DFT results

Q: What does rev-vdW-DF2 give for As₄Zr₃ (space group I-43d)?
A: The density of states within about 0.4 eV of the Fermi energy is 0.269 states/eV per atom.